Calculated properties

## Ag1 Cu1 F2 S2 Sr2 (P$\bar{4}$m2, no. 115)
GGA-PBEsol results
optical constant k at λ = 193 nm: 1.441

## CsCaSbCl6 (P312)
GGA-PBEsol results
optical constant k at λ = 193 nm: 0.244

## Ge2 In2 O5 (P$\bar{3}$m1, no. 164)
rev-vdW-DF2 results
optical constant k at λ = 193 nm: 1.429

## Au3 Nb1 Se3 Te1 (R3m, no. 160)
GGA-PBEsol results
optical constant k at λ = 193 nm: 1.387

## 2H-YCuO$_2$ (P6$_3$/mmc, no. 194)
r²SCAN results
remark: doubtful: two programs disagree under PBEsol
optical constant k at λ = 193 nm: 0.958

## Mg2Nb2O7 (C2/m)
GGA-PBEsol results
optical constant k at λ = 193 nm: 0.807

## Ba1 Hf1 O8 Sb2 (P$\bar{3}$m1, no. 164)
GGA-PBEsol results
optical constant k at λ = 193 nm: 0.870

## Cs2Al2Se3S (Pm)
GGA-PBEsol results
optical constant k at λ = 193 nm: 1.720

## BaHfP2O8 (P-3m1)
GGA-PBEsol results
optical constant k at λ = 193 nm: 0.544

## Au1 Cs5 O2 Te1 (P4/mmm, no. 123)
GGA-PBEsol results
optical constant k at λ = 193 nm: 1.026

## tellurium trioxide (P6$_3$22, no. 182)
r²SCAN results
remark: doubtful: two programs disagree under PBEsol
optical constant k at λ = 193 nm: 0.472

## hafnium germanate (Cmmm, no. 65)
rev-vdW-DF2 results
optical constant k at λ = 193 nm: 1.516

## Ga1 Hg1 Ir2 (P4$_2$/mmc, no. 131)
MS-B86bl results
optical constant k at λ = 193 nm: 2.291

## Ge1 N1 O2 Sc1 (Imma, no. 74)
GGA-PBEsol results
optical constant k at λ = 193 nm: 1.721

## cubic antiperovskite Ca3GeO (Pm-3m), at 4 GPa
r²SCAN results
remark: doubtful: two programs disagree under PBEsol
optical constant k at λ = 193 nm: 1.586

## KSrBi (P4/nmm)
GGA-PBEsol results
optical constant k at λ = 193 nm: 1.246